DFT results

Q: What does PBE0 give for InSc3O6 (#148)?
A: The computed widest gap near the Fermi level is 6.779 eV and the computed gap between filled and empty levels is 6.779 eV.

Task: estimate the DFT (r2SCAN) result for ordered Sc0.4In0.4Ga0.2N (#12).
Answer: formation energy -0.83 eV per atom

Task: estimate the HSEsol result for ReSTe (#2).
Answer: computed band gap 1.25 eV

Q: What does DFT (r2SCAN) give for a neutral Kr interstitial in Ga2Ba3 (#127) (supercell of 30 atoms)?
A: The largest shift of a host atom is 0.613 Å.

Q: What does DFT (r2SCAN) give for Ni5Pd2CoFe (#8)?
A: The density is 9.725 g/cm³, the mean distance to the nearest neighbour is 2.480 Å, the lattice constant a is 10.94 Å, the lattice constant b is 3.567 Å, the lattice constant c is 5.723 Å and the β of the conventional cell is 108.3 °.

Q: What does DFT (r2SCAN) give for Cu2Sr2SSeF2 (#99) (remark: doubtful)?
A: The hole mass (harmonic mean over directions) is 0.879 m_e.

Task: estimate the PET-OMat-S (machine-learned potential) result for Pd2Nb5 (#139).
Answer: elastic constant C44 17.69 GPa, Poisson's ratio (Hill average) 0.418, longitudinal speed of sound in a polycrystal 4.823 km/s, transverse speed of sound in a polycrystal 1.814 km/s and elastic Debye temperature 236.1 K

Task: estimate the DFT (LDA) result for a neutral Se vacancy in SnHgK2Se4 (#121) (32-atom supercell, elemental reference states) (remark: doubtful: it includes the strain energy of another functional's geometry).
Answer: formation energy 1.26 eV

Q: What does mBEEF give for Al6AuAg7 (#38) (remark: doubtful: it includes the strain energy of another functional's geometry)?
A: The energy of mixing from Au4Al3 and Ag4Al3 in the I4/mmm structure is 1.239 meV/atom.

Q: What does HISS give for AlBaSiF(100) surface (#129) (film 8.4 angstroms in thickness)?
A: The computed band gap is 0.63 eV.

Q: What does PET-OMAD-S (machine-learned potential) give for the (110) surface of Sc5PdGa4 (P4/mmm) (4.7 Å film)?
A: The surface energy is 1.31 J/m².

Task: estimate the HSEsol result for Nb6Si3S3Te2Se (P31m) (remark: doubtful: it includes the strain energy of another functional's geometry).
Answer: energy of mixing from Nb2SiSTe and Nb2SiSSe in the P3m1 structure -0.034 meV/atom

Q: What does DFT (r2SCAN) give for Ba4AsSe2(010) surface (#63) (film 15.1 angstroms in thickness)?
A: The mean distance to the nearest neighbour is 3.183 Å, the distance between the film's outermost nuclei is 14.13 Å and the shortest distance between two atoms is 3.059 Å.

Q: What does MACE-MPA-0 (machine-learned potential) give for YMg2Sr (#123)?
A: The lowest optical phonon at the zone centre (negative if imaginary) is 76.26 cm⁻¹.

Q: What does hybrid DFT (HSE06) give for GaSrSi(11-20) surface (#187) (film 22.9 angstroms in thickness)?
A: The density of states within about 0.2 eV of the Fermi level is 0.269 states/eV per atom.

Task: estimate the DFT (LDA) result for B replacing N in antiperovskite ZnNi3N (on 1 of 8 sublattice sites) (remark: doubtful: it includes the strain energy of another functional's geometry).
Answer: substitution energy 0.95 eV